Computed values

- amorphous oxide with a metal composition of In:Ga:Zn = 3:1:2, O atom (neighbours Zn at 2.04 Å (which has 5 O), Zn at 2.05 Å (5 O), In at 2.12 Å (3 O), In at 2.20 Å (6 O); 2.85 Å from the defect) at an O vacancy holding one H (charge 0; as H on metal; the missing O was bonded to 3 In; nearest metals In at 2.0 Å, In at 2.2 Å, In at 2.4 Å, Zn at 3.4 Å and Zn at 3.5 Å): HSE06 on r²SCAN geometries (remark: a learned potential made the glass; it may ionize in a larger cell; this form is never the stable one in HSE06) site-projected s spin magnetisation (PAW sphere) 0.006 electrons, n_p↑ − n_p↓ within the atomic PAW sphere 0.044 electrons
- amorphous-phase Ga2O3, O atom (bonded to 3 Ga at 1.81 to 1.94 Å) (the higher in coupling of 2 such), defect-free, quenched sample 1: LAK on r²SCAN geometries (remark: such values missed their lab check; a learned potential made the glass) ¹⁷O QCC (C_Q) 5.49 MHz
- Si2N2O (Cmc21), C on N's site, in its lowest form at each charge: r²SCAN (remark: the supercell may bias an open shell's anisotropy; not checked against measurements) dE_f/dε for biaxial strain in the (001) plane, tension positive, q = 0 -50 meV/%, dE_f/dε (uniaxial stress ∥ [100], tensile ε > 0, q = 0) -8 meV/%
- TiI* dissociation to Ti* and I* on the Al-terminated Al3Ti(110) surface: optB88-vdW//rev-vdW-DF2 (remark: this method puts whole depositions too far uphill) ΔE of reaction with adsorbates at infinite separation 0.76 eV
- low-density a-InGaZnO4 (ρ = 5.53 g/cm³), O atom (bonded to 1 Ga and 3 Zn at 1.87 to 2.17 Å), defect-free, quenched sample 8: r²SCAN with semicore states (remark: such values missed their lab check; a learned potential made the glass) ¹⁷O QCC (C_Q) 4.65 MHz
- the reaction SiI2CH2CHCH2* → CH2CHCH2* + SiI2* on Ni-terminated δ-Ni2Si(100) (axes b < a < c): harmonic transition-state theory on rev-vdW-DF2 (remark: this method missed its lab check on barriers) 200 °C forward rate constant, log10(k/s⁻¹) 3.5, 300 °C forward rate constant, log10(k/s⁻¹) 5.1, 400 °C forward rate constant, log10(k/s⁻¹) 6.3
- Si(111) whose top-layer Si atoms each carry one Cl, etch step (*Si)SiCl3 → *SiCl + SiCl2(g) (SiCl2 leaving; once the site has reacted with 2 HCl), 1.15 nm² cell: transition-state theory on r²SCAN+rVV10 (remark: this method missed its lab check on barriers; includes the strain of a crowded layer) log10[k(25 °C)/s⁻¹] for crossing the barrier 6.5, log10[k(250 °C)/s⁻¹] for crossing the barrier 9.5, log10[k(600 °C)/s⁻¹] for crossing the barrier 11.2
- amorphous Al2O3 with 7.2×10¹⁴ OH/cm², tricarbonyl(trimethylenemethane)ruthenium adsorbed, 1.11 nm² cell, gas at 10 Pa: transition-state theory on rev-vdW-DF2//r²SCAN+rVV10 (remark: not checked against measurements; one patch of a glass that a learned potential made; the slab has a lower form) log10(θ) at adsorption-desorption equilibrium for the intact molecule, 250 °C, reactions ignored -7.9
- reaction Ti(N(CH3)2)* → Ti(CH3NCH2)* + H* on Si-terminated C54-TiSi2(111): r²SCAN+rVV10//rev-vdW-DF2 (remark: the same calculation in rev-vdW-DF2 missed its lab check; the barrier may be too low, as DFT didn't follow the whole path) reaction barrier measured from the adsorbed reactant 1.11 eV
- aqueous Si(OSiH3)2(OCH3)-OSiH3 + HF + H3O⁺ reaction (Si–O cleavage, SiO2 cluster model), 3 further explicit waters, etchant at 1 mol/L, its parts already together, associative path: ωB97M-V/SMD//B3LYP-D4 (remark: this method missed its lab check) relative Gibbs energy of the post-reaction complex (25 °C, separated reactants as zero) 20.8 kJ mol⁻¹
- a Si dangling bond (backed by two Si and one O) near the interface of HfO2 on Si(001), 0.5 Å into the Si from interface 1, the upper (001) face of Si against HfO2: HSE (remark: one site in one model; this method failed its lab check) vertical charge transition level above the Si VBM (charge +1 → 0) 0.78 eV, reorganisation energy released in charge state 0 after vertical charge transition from +1 0.49 eV, vertical charge transition level above the Si VBM (charge 0 → +1) -0.08 eV, reorganisation energy released in charge state +1 after vertical charge transition from 0 0.37 eV, ΔQ (+1/0) 3.7 amu^½ Å
- interstitial nitrogen in a stack of amorphous HfO2 sandwiched between Ru(0001) electrodes, 1.0 Å from the electrode's outer plane at interface 1, 10.5×10¹³ per cm²: LAK (remark: one site in one model; not checked against measurements) ΔE_f at the gate-electrode Fermi level, N2 molecules as reference -1.08 eV
- amorphous oxide with a metal composition of In:Ga:Zn = 2:1:2, Zn atom (neighbours O at 1.91, 2.04 and 2.04 Å; H at 1.71 Å; nearest metal Zn at 2.78 Å; 1.71 Å from the defect) at an O vacancy holding two H (charge +2; as one H on metal and a hydroxyl; the missing O was bonded to 1 In, 1 Ga and 2 Zn; nearest metals Zn at 1.8 Å, Zn at 2.0 Å, Ga at 2.2 Å, In at 2.9 Å and Zn at 3.3 Å): LAK ΔSCF on r²SCAN geometries (remark: not checked against measurements; a learned potential made the glass; without the cell's charged background, about 0.2 eV higher per unit of positive charge) zinc 2p core-level binding energy minus its mean value in the film without defects 0.50 eV
- single gas-phase pair of neutral Co and Ni atoms, lowest electronic state found, relative to the separate atoms: scalar-relativistic LDA (remark: not checked against measurements) V(r = 0.25 Å) 8040.9 eV, V(r = 0.3 Å) 5193.3 eV, V(r = 0.35 Å) 3540.6 eV, V(r = 0.4 Å) 2465.6 eV, V(r = 0.45 Å) 1683.7 eV, V(r = 0.5 Å) 1170.7 eV
- 4H-SiC(0001), with one H on each top Si atom, O atom (in OH; bonded to H, and to Si of the surface; donating an H bond to O) of reacted O2 (split into 2 × OH (with H from the slab, on Si)), coverage 1.02 per nm²: PBEsol ΔSCF on r²SCAN+rVV10 geometries (remark: not checked against measurements; other products may be lower) O 1s CLS relative to O coordinated to 2 H in an isolated H2O molecule -2.94 eV
- amorphous HfO2 on amorphous InGaZn4O7, added N atom (bonded to 2 O at 1.39 to 1.47 Å and 1 Ga at 1.96 Å; 0.5 Å into the amorphous HfO2 from the interface) at an O vacancy with added NH (charge +4; 0.4 Å into the amorphous InGaZn4O7 from the interface) in a stack: HSE06 ΔSCF (remark: atoms' shifts narrowly missed their lab check; one small model of the interface; includes a wider rearrangement of the stack; atoms move off their sites; the passivant doesn't stay bonded at the defect) N 1s core level to amorphous InGaZn4O7 VBM energy separation (calibrated to one measured peak) 398.80 eV